[MACE-MPA-0 (machine-learned potential)] ordered Cd0.5Zn0.5Se0.25Te0.75 in #115: bulk modulus K = 42 GPa
[DFT-PBEsol] Mo2B3 in Imm2: bulk modulus K = 315 GPa
[PET-MAD-S 1.6 (machine-learned potential)] Ba6SeTe3S2 in C2: bulk modulus K = 36 GPa
[PET-OMAD-S (machine-learned potential)] P2 Si2 Ta1 Ti1 in #99: bulk modulus K = 157 GPa
[PET-OMAD-S (machine-learned potential)] ordered RbLiSe0.5Te0.5 in #99: bulk modulus K = 20 GPa
[PET-MAD-S 1.6 (machine-learned potential)] In2 Ir1 Rh1 in #47 (remark: doubtful: it relaxed to a cell whose proportions differ from the given one's by over 8%): bulk modulus K = 158 GPa
[PET-OMat-S (machine-learned potential)] Fe1 Pb2 in #140: bulk modulus K = 48 GPa
[DFT-PBEsol] ordered LaIn0.5Al0.5 in #123: bulk modulus K = 54 GPa
[DFT-PBEsol] Cl6 Na2 Pb1 Sr1 in #146: bulk modulus K = 22 GPa
[DFT-HSE06] Ag1 Al1 Mg1 Ni1 in #216: bulk modulus K = 104 GPa
[MACE-MPA-0+D3(BJ) (machine-learned potential)] Ag1 Al1 Sn1 Te4 in #82: bulk modulus K = 31 GPa
[SevenNet-l3i5 (machine-learned potential)] Al1 Lu1 Nb2 O8 in #8: bulk modulus K = 150 GPa